* NaZnAl2N3 in No. 61: r2SCAN meta-GGA formation enthalpy -0.96 eV atom⁻¹
* Fr2BiH in I4mm: r2SCAN+rVV10 bulk modulus B 9 GPa
* Mg2WSe5 in P1: r2SCAN+rVV10 average volume per atom 22.7 Å^3/atom
* HgBeSe2 in No. 92: r2SCAN+rVV10 net spin moment 0.00 Bohr magnetons per atom